First-principles data

- monoclinic HfO2 in P21/c, No. 14, calcium–zirconium defect pair (Ca_Hf–Zr_Hf), charge -1, spin 1/2, about C1 symmetry, nucleus: Hf with 7 O at 2.03 to 2.34 Å, 2.04 Å from the atom with the most spin: r2SCAN on HSE06 geometries (remark: this charge is never the stable one) net spin on the atom (in its Voronoi cell) -0.014 electrons